At the r²SCAN level, CrNi<sub>14</sub>Si in Pmmm, No. 47 shows a ΔH<sub>f</sub> of -0.06 eV per atom.

According to r²SCAN, Th<sub>2</sub>GeO<sub>2</sub>S in P4/nmm, No. 129 has a ΔH<sub>f</sub> of -2.80 eV per atom.

According to r2SCAN+rVV10, Ti<sub>4</sub>Nb<sub>2</sub>AgHg in Pmmm, No. 47 has a ΔH<sub>f</sub> of -0.01 eV per atom.

According to r²SCAN, Sc6Ni14PtSi7 in R3m has a ΔH<sub>f</sub> of -0.76 eV per atom.